DFT results

PET-MAD-S 1.6+D3(BJ) (machine-learned potential) predicts that the (11-20) facet of ScCdInO4 (scandium cadmium indium oxide) [R3m] (thickness t = 6.8 Å) has a surface energy of 1.28 J/m2. PET-OMat-S (machine-learned potential) predicts that an antifluorite diiridium phosphide(111) slab (thickness t = 9.7 Å) has a surface energy of 1.92 J/m2. DFT (r2SCAN) gives the (110) facet of radium (Ra) [Im-3m] (thickness t = 7.2 Å) a surface energy of 0.27 J/m2. EAM (force field) predicts that an intermetallic Fe2CoPt(001) slab [Cmcm] (thickness t = 6.1 Å) has a surface energy of 2.28 J/m2. vdW-DF-cx predicts that a bct indium(001) slab (thickness t = 15.7 Å) (remark: doubtful: it includes the strain energy of another functional's geometry) has a surface energy of 0.61 J/m2. As measured, In (I4/mmm) has a mean surface energy of 0.674 J/m² (high temperature, near melting point). PET-MAD-S 1.6 (machine-learned potential) predicts that an orthorhombic platinum monogermanide(100) slab (thickness t = 5.7 Å) has a surface energy of 1.29 J/m2. DFT (r2SCAN) predicts that the (10-11) facet of TiCo6Ge6 (titanium cobalt germanide) [P6/mmm] (thickness t = 11.4 Å) (remark: doubtful: it includes the strain energy of another functional's geometry) has a surface energy of 1.71 J/m2. DFT (PBEsol) gives the (010) surface of HfSnO4 [Cmmm] (13.8 Å film) (remark: doubtful: it includes the strain energy of another functional's geometry) a surface energy of 1.25 J/m2.